Nb$_4$AsN$_3$ (space group #5) by PET-MAD-S 1.6 (machine-learned potential) → volume 13 Å³ per atom
Li2TiF6 (space group P42/mnm), (001) surface, 4.5 Å film by LDA → electron affinity 3.6 eV
HfS$_3$ (space group #11) by r2SCAN → computed band gap 1.2 eV; vs experimental value: optical gap 2.8 eV (ZrSe3 type, optical absorption)
NiFePdCo (space group #157) by r2SCAN (remark: doubtful: it includes the strain energy of another functional's geometry) → energy of mixing from NiFe2Co and NiPd2Co in the P-6m2 structure -50.19 meV/atom
Mg$_2$Zn$_2$S$_3$Se (space group #156), neutral antisite magnesium on the zinc sublattice (next to 1 S and 3 Se), 32-atom host supercell, chemical potentials taken from the elemental phases by PET-OMAD-S (machine-learned potential) → formation energy -1.0 eV
LiAg$_2$Ga (space group #225), mercury at the gallium position, 1/8 substitution by PET-OMAD-S (machine-learned potential) → substitution energy 0.3 eV
MgHg2Zn3O6 (space group C2), (100) surface, 10.1 Å film by PBE → computed smallest direct gap 0.787 eV
BiSbTe$_3$ (space group #160) by r2SCAN+D3(BJ) (remark: doubtful: it includes the strain energy of another functional's geometry) → formation energy -0.2 eV per atom
InGa$_3$Al$_4$P$_6$As$_2$ (space group #8) by PET-OMAD-S (machine-learned potential) → formation energy -0.4 eV per atom
LiFeAs (space group #129), (100) surface, d$_{slab}$ = 7.6 Å by PBE → work function 4.1 eV
GaAlPAs (space group #156), (11$\bar{2}$0) surface, d$_{slab}$ = 3.9 Å by r2SCAN → mean distance to the nearest neighbour 2.327 Å, distance between the film's outermost nuclei 2.503 Å, shortest distance between two atoms 2.286 Å
Pt3Se4Te2 (space group P3m1), sheet, 1 layer by PBE+D3(BJ) → cleavage energy 0.8 J/m²
Al$_3$P$_2$As (space group #119), (100) surface, d$_{slab}$ = 7.9 Å by PBEsol → ionization energy 5.6 eV
B6P4SbAs (space group C222) by GLLB-SC → hole mass (harmonic mean over directions) 0.273 m_e
Ir3NiPt2Cu3 (space group P31m) by PBEsol → density of states within about 0.4 eV of the Fermi level 1.185 states/eV per atom, spin polarisation near the Fermi level -2.91 %, largest spin moment on one atom 0.272 μB
PtNiCu2 (space group C2/m) by PET-OMat-S (machine-learned potential) (remark: without LO-TO splitting) → highest zone-center phonon 252 cm⁻¹